Calculated properties

Crystal & Symmetry & Functional & Result \\
\hline
BaSrPt8B2 & P6/mmm, No. 191 & r2SCAN meta-GGA & bulk modulus B 167 GPa \\
NaLaBe2H8 & P-3, No. 147 & r2SCAN meta-GGA & mean Bader effective charge QB of Na 0.87 e; mean Bader effective charge QB of La 1.98 e; mean Bader effective charge QB of Be 1.62 e; mean Bader effective charge QB of H -0.76 e \\
MgZnTi2O6 & R3, No. 146 & r²SCAN shifted to the HSE06 gap & optical absorption edge at 1 μm⁻¹ (direct transitions only) 5.05 eV; calculated absorption onset relative to the band gap 0.08 eV; optical absorption edge at 10 μm⁻¹ (direct transitions only) 5.23 eV; direct absorption coefficient at 589 nm 0.00 per μm; maximum theoretical PV efficiency for a 0.5-micrometer-thick absorber (direct absorption only) 0.0 % \\
MgFe3Rh4 & R-3m, No. 166 & r2SCAN meta-GGA & Fe–Rh nearest-neighbor distance 2.55 Å; Mg–Rh nearest-neighbor distance 2.63 Å \\
Ag2TeO4 & Pbam, No. 55 & r2SCAN meta-GGA & plasma energy 0.47 eV; Fermi velocity vF (rms) 1.96 ×10⁵ m/s; ρ·λ 653 ×10⁻¹⁶ Ω m²; smallest principal plasma frequency 0.42 eV; maximum plasma frequency 0.51 eV; resistivity scaling figure of merit ρλ for the best axis 536 ×10⁻¹⁶ Ω m² \\
La2Ru2Ge & C2/c, No. 15 & r2SCAN meta-GGA & σ_abs/V for a small spherical nanoparticle in water at λ = 400–700 nm 11 μm²/μm³; σ_abs/V for a small spherical nanoparticle in water at λ = 700–1350 nm 3.6 μm²/μm³ \\
HgMnSe2 & R-3m, No. 166 & r²SCAN+rVV10 & net magnetization 0.38 T; Fermi-level spin polarization 98 % \\
K2Pa2PuTe6 & C2/m, No. 12 & r²SCAN+rVV10 & absolute value of the spin moment μS at the Pa site (SOC included) 1.11 μ_B; absolute value of the spin moment μS at the Pu site (SOC included) 5.03 μ_B; spin contribution to the total magnetic moment with SOC 7.69 μB per formula unit \\
La2MgCSb & P4/mmm, No. 123 & r2SCAN meta-GGA & V/N 24.9 Å3/atom \\
Ba3OSeS & P21/m & r²SCAN+rVV10 & mean Bader effective charge QB of Ba 1.44 e; mean Bader effective charge QB of O -1.41 e; mean Bader effective charge QB of Se -1.47 e; mean Bader effective charge QB of S -1.45 e \\
V2Ru3Ge & Cmmm, No. 65 & r2SCAN meta-GGA & V-3d N(EF) per eV per V atom 0.96; Ru-4d N(EF) per eV per Ru atom 0.24; Ge-4s N(EF) per eV per Ge atom 0.036; Ge-4p N(EF) per eV per Ge atom 0.038 \\
MgZr2Pd9 & P4/mmm & r2SCAN meta-GGA & V/N 15.8 Å3/atom \\
GaVSe3 & P21/m, No. 11 & r²SCAN+rVV10 & mean Bader effective charge QB of Ga 1.07 e; mean Bader effective charge QB of V 1.37 e; mean Bader effective charge QB of Se -0.81 e \\
La2NBr2F & Ibam, No. 72 & HSE06 hybrid DFT & calculated energy band gap 3.76 eV \\
AgCu5Cl12 & P-1, No. 2 & r²SCAN+U+rVV10 & calculated energy band gap 0.46 eV \\
Rb2PrPuO6 & Fm-3m, No. 225 & r2SCAN meta-GGA & absolute local spin moment on Pu with SOC included and 4f moments omitted 1.12 μ_B \\
Cu3GeSeS3 & Cm, No. 8 & r2SCAN meta-GGA & interband ε2 at 3 eV 3.4; interband ε2 at 5 eV 6.6 \\
CrTi2O5 & P-1, No. 2 & r²SCAN+U & magnetic moment 0.00 μB per atom \\
Nb2Fe3Cu & P63/mmc, No. 194 & r2SCAN meta-GGA & interband ε2 at 3 eV 17; interband ε2 at 5 eV 9.6 \\
Ba2Mg12Ag5 & R-3m, No. 166 & r2SCAN meta-GGA & average volume of barium atoms by Bader partitioning 31.7 Å³; average volume of magnesium atoms by Bader partitioning 14.0 Å³; average volume of silver atoms by Bader partitioning 44.1 Å³ \\
PtSi & P4/nmm, No. 129 & r2SCAN meta-GGA & elastic constant C11 251 GPa; elastic constant C12 161 GPa; elastic constant C13 134 GPa; elastic constant C33 442 GPa; elastic constant C44 106 GPa; elastic constant C66 106 GPa \\
MgBr2·6H2O & C2/m, No. 12 & r²SCAN+rVV10 & electron DOS mass mde 0.42 m0; effective DOS Nc (T = 300 K) 6.8e+18 cm^-3; spacing of the two lowest CBs 2.31 eV; mh* 4.5 m0; mh* (DOS) 6.8 m0; 300 K effective density of valence-band states NV 4.4e+20 cm^-3 \\
ZrFeBC & P4/nmm, No. 129 & r2SCAN meta-GGA & DOS at the Fermi level 0.23 per eV per atom \\
C24H32FeN8O4 & P-1, No. 2 & r²SCAN+rVV10 & effective mass of electrons 4.30 m0 \\